Relaxed structures from a DFT study of SiH2CH3 adsorbed on Si-terminated tetragonal MoSi2(112) precovered with 16.9 F per nm²

They can include metastable forms and reference structures, such as a clean host or a free molecule. Learned potentials proposed many of the starting structures, and made any amorphous part.

A slab (CF21H5Mo24Si61), relaxed in rev-vdW-DF2 with the first 48 atoms held:
112
Lattice="12.8556 0 0 -3.222 9.6417 0 0 0 25" pbc="T T F"
Si 3.178 3.18 6
Si 9.606 3.18 6
Si -0.039 6.394 6
Si 6.389 6.394 6
Si 3.172 9.608 6
Si 9.6 9.608 6
Si 5.609 2.397 6.673
Si 12.036 2.397 6.673
Si 2.392 5.611 6.673
Si 8.82 5.611 6.673
Si -0.825 8.825 6.673
Si 5.603 8.825 6.673
Mo 1.581 1.583 7.321
Mo 8.009 1.583 7.321
Mo 4.793 4.797 7.321
Mo 11.22 4.797 7.321
Mo 1.576 8.011 7.321
Mo 8.004 8.011 7.321
Si 3.982 0.769 7.968
Si 10.41 0.769 7.968
Si 0.765 3.983 7.968
Si 7.193 3.983 7.968
Si 3.977 7.197 7.968
Si 10.404 7.197 7.968
Si 3.196 3.199 8.641
Si 9.624 3.199 8.641
Si -0.02 6.413 8.641
Si 6.407 6.413 8.641
Si 3.191 9.627 8.641
Si 9.619 9.627 8.641
Mo 5.597 2.385 9.289
Mo 12.024 2.385 9.289
Mo 2.38 5.599 9.289
Mo 8.808 5.599 9.289
Mo -0.836 8.813 9.289
Mo 5.591 8.813 9.289
Si 1.57 1.571 9.937
Si 7.997 1.571 9.937
Si 4.781 4.785 9.937
Si 11.209 4.785 9.937
Si 1.564 7.999 9.937
Si 7.992 7.999 9.937
Si 4 0.787 10.609
Si 10.428 0.787 10.609
Si 0.784 4.001 10.609
Si 7.212 4.001 10.609
Si 3.995 7.215 10.609
Si 10.423 7.215 10.609
Mo 3.162 3.17 11.229
Mo 9.596 3.184 11.226
Mo -0.033 6.388 11.213
Mo 3.178 9.599 11.224
Mo 9.597 9.61 11.214
Mo 6.381 6.403 11.256
Si 5.542 2.326 12.02
Si 11.959 2.407 11.983
Si 2.317 5.542 12.047
Si 8.793 5.582 12.003
Si -0.815 8.739 11.977
Si 5.575 8.798 12.045
Si 8.003 1.596 12.429
Si 4.76 4.792 12.418
Si 1.605 8.021 12.432
Si 1.54 1.559 12.485
Si -1.602 4.834 12.473
Si 8.039 8.057 12.506
Mo -2.41 7.217 13.11
Mo 3.972 0.741 13.224
Mo 10.45 0.854 13.234
Mo 0.768 3.955 13.247
Mo 7.211 4.042 13.189
Mo 4.007 7.247 13.252
Si 9.576 9.566 13.728
Si 9.093 2.687 14.248
Si 5.877 5.836 14.203
Si -0.498 6.024 14.308
Si 2.569 2.403 14.461
Si 2.526 8.952 14.458
Si -1.083 9.011 14.643
F 0.717 7.041 14.833
Si 5.24 1.727 15.047
F 6.098 3.137 14.975
F 10.013 4.191 15.048
Si 8.54 5.125 14.992
F 9.353 6.569 15.003
F 9.35 0.047 15.102
F -0.269 3.013 15.091
Si 2.083 4.939 15.094
F 3.083 6.258 15.057
Si 5.394 8.21 15.11
F 6.726 0.791 15.173
F 6.919 7.462 15.235
F 3.507 3.893 15.261
Si 11.59 1.724 15.42
F 8.496 2.382 15.728
F 5.492 5.493 15.748
F -0.979 5.609 15.806
F 2.004 2.075 15.941
F 2.232 8.55 15.994
F 12.469 0.654 16.271
F 8.123 5.069 16.522
F 4.829 1.753 16.583
F 1.64 4.955 16.616
F 4.897 8.155 16.617
F 10.806 2.321 16.678
Si -1.098 8.667 17.054
H 0.164 7.918 17.299
H 9.321 8.088 17.36
H 10.372 6.644 17.488
H 2.223 0.379 17.66
C -2.569 7.712 17.718
H -2.552 7.829 18.814

A slab (CF21H5Mo24Si61), relaxed in rev-vdW-DF2 with the first 48 atoms held:
112
Lattice="12.8556 0 0 -3.222 9.6417 0 0 0 25" pbc="T T F"
Si 3.178 3.18 6
Si 9.606 3.18 6
Si -0.039 6.394 6
Si 6.389 6.394 6
Si 3.172 9.608 6
Si 9.6 9.608 6
Si 5.609 2.397 6.673
Si 12.036 2.397 6.673
Si 2.392 5.611 6.673
Si 8.82 5.611 6.673
Si -0.825 8.825 6.673
Si 5.603 8.825 6.673
Mo 1.581 1.583 7.321
Mo 8.009 1.583 7.321
Mo 4.793 4.797 7.321
Mo 11.22 4.797 7.321
Mo 1.576 8.011 7.321
Mo 8.004 8.011 7.321
Si 3.982 0.769 7.968
Si 10.41 0.769 7.968
Si 0.765 3.983 7.968
Si 7.193 3.983 7.968
Si 3.977 7.197 7.968
Si 10.404 7.197 7.968
Si 3.196 3.199 8.641
Si 9.624 3.199 8.641
Si -0.02 6.413 8.641
Si 6.407 6.413 8.641
Si 3.191 9.627 8.641
Si 9.619 9.627 8.641
Mo 5.597 2.385 9.289
Mo 12.024 2.385 9.289
Mo 2.38 5.599 9.289
Mo 8.808 5.599 9.289
Mo -0.836 8.813 9.289
Mo 5.591 8.813 9.289
Si 1.57 1.571 9.937
Si 7.997 1.571 9.937
Si 4.781 4.785 9.937
Si 11.209 4.785 9.937
Si 1.564 7.999 9.937
Si 7.992 7.999 9.937
Si 4 0.787 10.609
Si 10.428 0.787 10.609
Si 0.784 4.001 10.609
Si 7.212 4.001 10.609
Si 3.995 7.215 10.609
Si 10.423 7.215 10.609
Mo 3.162 3.17 11.229
Mo 9.596 3.184 11.226
Mo -0.033 6.388 11.212
Mo 3.177 9.599 11.224
Mo 9.597 9.61 11.214
Mo 6.381 6.403 11.256
Si 5.541 2.326 12.02
Si 11.959 2.407 11.983
Si 2.317 5.542 12.048
Si 8.793 5.582 12.004
Si -0.816 8.738 11.977
Si 5.575 8.798 12.045
Si 8.003 1.596 12.429
Si 4.759 4.792 12.417
Si 1.605 8.022 12.433
Si 1.54 1.56 12.485
Si -1.602 4.834 12.473
Si 8.039 8.057 12.506
Mo -2.41 7.217 13.11
Mo 3.972 0.741 13.225
Mo 10.45 0.855 13.234
Mo 0.768 3.955 13.247
Mo 7.211 4.043 13.189
Mo 4.008 7.247 13.253
Si 9.576 9.566 13.729
Si 9.093 2.688 14.247
Si 5.876 5.836 14.202
Si -0.498 6.025 14.308
Si 2.568 2.402 14.461
Si 2.526 8.952 14.459
Si -1.085 9.011 14.644
F 0.719 7.04 14.831
Si 5.24 1.728 15.047
F 6.099 3.138 14.974
F 10.013 4.192 15.046
Si 8.54 5.127 14.99
F 9.354 6.57 15.002
F 9.348 0.049 15.101
F -0.268 3.012 15.091
Si 2.084 4.939 15.094
F 3.083 6.258 15.058
Si 5.396 8.209 15.112
F 6.726 0.791 15.173
F 6.921 7.464 15.238
F 3.507 3.893 15.263
Si 11.589 1.725 15.42
F 8.497 2.383 15.727
F 5.492 5.494 15.747
F -0.981 5.614 15.806
F 2.004 2.075 15.942
F 2.231 8.55 15.995
F 12.464 0.653 16.272
F 8.124 5.069 16.52
F 4.829 1.755 16.584
F 1.64 4.956 16.617
F 4.896 8.155 16.617
F 10.806 2.324 16.677
Si -1.097 8.665 17.054
H 0.159 7.906 17.294
H 9.319 8.108 17.363
H 10.357 6.654 17.491
H 2.237 0.375 17.661
C -2.575 7.722 17.721
H -2.553 7.84 18.817

A slab (CF21H5Mo24Si61), relaxed in rev-vdW-DF2 with the first 48 atoms held:
112
Lattice="12.8556 0 0 -3.222 9.6417 0 0 0 25" pbc="T T F"
Si 3.178 3.18 6
Si 9.606 3.18 6
Si -0.039 6.394 6
Si 6.389 6.394 6
Si 3.172 9.608 6
Si 9.6 9.608 6
Si 5.609 2.397 6.673
Si 12.036 2.397 6.673
Si 2.392 5.611 6.673
Si 8.82 5.611 6.673
Si -0.825 8.825 6.673
Si 5.603 8.825 6.673
Mo 1.581 1.583 7.321
Mo 8.009 1.583 7.321
Mo 4.793 4.797 7.321
Mo 11.22 4.797 7.321
Mo 1.576 8.011 7.321
Mo 8.004 8.011 7.321
Si 3.982 0.769 7.968
Si 10.41 0.769 7.968
Si 0.765 3.983 7.968
Si 7.193 3.983 7.968
Si 3.977 7.197 7.968
Si 10.404 7.197 7.968
Si 3.196 3.199 8.641
Si 9.624 3.199 8.641
Si -0.02 6.413 8.641
Si 6.407 6.413 8.641
Si 3.191 9.627 8.641
Si 9.619 9.627 8.641
Mo 5.597 2.385 9.289
Mo 12.024 2.385 9.289
Mo 2.38 5.599 9.289
Mo 8.808 5.599 9.289
Mo -0.836 8.813 9.289
Mo 5.591 8.813 9.289
Si 1.57 1.571 9.937
Si 7.997 1.571 9.937
Si 4.781 4.785 9.937
Si 11.209 4.785 9.937
Si 1.564 7.999 9.937
Si 7.992 7.999 9.937
Si 4 0.787 10.609
Si 10.428 0.787 10.609
Si 0.784 4.001 10.609
Si 7.212 4.001 10.609
Si 3.995 7.215 10.609
Si 10.423 7.215 10.609
Mo 3.173 3.183 11.202
Mo 9.596 3.178 11.226
Mo -0.034 6.385 11.21
Mo 6.388 6.405 11.234
Mo 3.169 9.602 11.223
Mo 9.617 9.621 11.242
Si 5.52 2.343 12.035
Si 11.942 2.395 12.002
Si 8.781 5.574 12.03
Si -0.813 8.734 11.967
Si 2.317 5.523 12.058
Si 5.555 8.785 12.068
Si 1.585 1.648 12.334
Si 7.998 1.598 12.432
Si 1.616 8.02 12.446
Si -1.594 4.823 12.465
Si 4.814 4.843 12.456
Si 8.044 8.039 12.502
Mo -2.39 7.22 13.129
Mo 3.938 0.723 13.241
Mo 0.747 3.913 13.244
Mo 7.205 4.024 13.201
Mo 3.967 7.22 13.246
Mo 10.464 0.814 13.253
Si 9.617 9.569 13.765
Si 9.062 2.635 14.289
Si -0.412 5.953 14.295
Si 5.994 6.021 14.292
Si 2.373 9.049 14.513
Si 1.98 1.571 14.585
Si -1.045 8.764 14.698
F 0.771 6.995 14.838
F 7.148 7.123 14.86
Si 4.685 2.182 15.026
F 6.118 3.019 14.962
F 10.011 4.093 15.031
Si 8.554 5.114 14.998
F 3.107 6.076 15.019
F 9.511 6.473 15.023
Si 2.222 4.667 15.078
Si 4.921 8.556 15.086
F 6.333 9.436 15.107
F 7.149 0.358 15.155
F -0.329 2.981 15.15
F 3.791 3.744 15.282
Si 11.52 1.692 15.47
F 8.473 2.294 15.76
F -0.924 5.545 15.786
F 5.543 5.521 15.769
F 1.894 2.006 16.14
F 2.127 8.637 16.056
F 12.382 0.587 16.304
F 8.187 5.046 16.541
F 4.708 1.788 16.569
F 1.832 4.693 16.617
F 4.884 8.129 16.614
F 10.758 2.281 16.743
Si -1.066 8.466 17.121
H 0.152 7.649 17.367
H 9.319 8.036 17.393
H 10.286 6.539 17.57
H 2.339 0.182 17.698
C 10.256 7.615 17.777
H 10.263 7.754 18.87

A slab (F21Mo24Si60), relaxed in rev-vdW-DF2 with the first 48 atoms held:
105
Lattice="12.8556 0 0 -3.222 9.6417 0 0 0 25" pbc="T T F"
Si 3.178 3.18 6
Si 9.606 3.18 6
Si -0.039 6.394 6
Si 6.389 6.394 6
Si 3.172 9.608 6
Si 9.6 9.608 6
Si 5.609 2.397 6.673
Si 12.036 2.397 6.673
Si 2.392 5.611 6.673
Si 8.82 5.611 6.673
Si -0.825 8.825 6.673
Si 5.603 8.825 6.673
Mo 1.581 1.583 7.321
Mo 8.009 1.583 7.321
Mo 4.793 4.797 7.321
Mo 11.22 4.797 7.321
Mo 1.576 8.011 7.321
Mo 8.004 8.011 7.321
Si 3.982 0.769 7.968
Si 10.41 0.769 7.968
Si 0.765 3.983 7.968
Si 7.193 3.983 7.968
Si 3.977 7.197 7.968
Si 10.404 7.197 7.968
Si 3.196 3.199 8.641
Si 9.624 3.199 8.641
Si -0.02 6.413 8.641
Si 6.407 6.413 8.641
Si 3.191 9.627 8.641
Si 9.619 9.627 8.641
Mo 5.597 2.385 9.289
Mo 12.024 2.385 9.289
Mo 2.38 5.599 9.289
Mo 8.808 5.599 9.289
Mo -0.836 8.813 9.289
Mo 5.591 8.813 9.289
Si 1.57 1.571 9.937
Si 7.997 1.571 9.937
Si 4.781 4.785 9.937
Si 11.209 4.785 9.937
Si 1.564 7.999 9.937
Si 7.992 7.999 9.937
Si 4 0.787 10.609
Si 10.428 0.787 10.609
Si 0.784 4.001 10.609
Si 7.212 4.001 10.609
Si 3.995 7.215 10.609
Si 10.423 7.215 10.609
Mo 3.163 3.163 11.24
Mo 9.597 3.189 11.233
Mo -0.033 6.389 11.224
Mo 3.172 9.6 11.231
Mo 9.595 9.6 11.202
Mo 6.381 6.4 11.262
Si -0.798 8.737 11.844
Si 5.554 2.337 11.994
Si 11.952 2.411 11.98
Si 8.792 5.582 11.986
Si 5.569 8.797 12.041
Si 2.316 5.533 12.05
Si 8 1.597 12.435
Si 4.757 4.787 12.426
Si 1.611 8.006 12.441
Si 1.513 1.57 12.498
Si -1.597 4.84 12.487
Si 8.027 8.048 12.501
Mo -2.414 7.235 13.14
Mo 3.994 0.75 13.243
Mo 10.444 0.856 13.232
Mo 7.219 4.043 13.193
Mo 0.763 3.952 13.27
Mo 4.005 7.244 13.254
Si 9.513 9.59 13.711
Si 5.88 5.836 14.201
Si -1.074 9.079 14.245
Si 9.098 2.685 14.258
Si -0.509 6.008 14.357
Si 2.581 2.416 14.483
Si 2.546 8.949 14.452
F 0.663 7.056 14.897
F 6.119 3.145 14.988
Si 8.54 5.115 15.01
F 9.352 6.56 15.009
F 9.344 0.037 15.099
Si 5.276 1.732 15.076
F -0.266 2.98 15.126
F 10.015 4.175 15.064
Si 2.056 4.943 15.117
F 3.067 6.247 15.069
Si 5.388 8.201 15.113
F 6.744 0.79 15.204
F 6.913 7.45 15.231
F 3.477 3.866 15.313
Si 11.605 1.678 15.433
F 8.511 2.377 15.741
F 5.482 5.486 15.742
F -1.032 5.621 15.84
F 2.034 1.946 15.935
F 2.201 8.565 15.982
F 12.505 0.566 16.211
F 8.118 5.063 16.536
F 4.846 1.764 16.603
F 1.613 4.95 16.638
F 4.886 8.146 16.616
F 10.825 2.225 16.71
